Crystal & System & Functional & Remark & O 1s binding energy relative to the average for oxygen in the defect-free film [eV] \\
\hline
amorphous InGaZnO4 & O atom (neighbours Ga at 1.93 Å (which has 4 O), Zn at 1.96 Å (3 O), In at 2.13 Å (5 O), In at 2.48 Å (5 O); 2.03 Å from the defect) at an O vacancy (charge +2; the missing O was bonded to 2 In and 1 Zn; nearest metals In at 1.9 Å, In at 2.3 Å, Zn at 2.4 Å, Ga at 3.4 Å and Ga at 3.5 Å) & LAK ΔSCF on r2SCAN geometries & not checked against measurements; a learned potential made the glass; includes a lasting rearrangement of the glass; without the cell's charged background, about 0.2 eV higher per unit of positive charge & 0.76 \\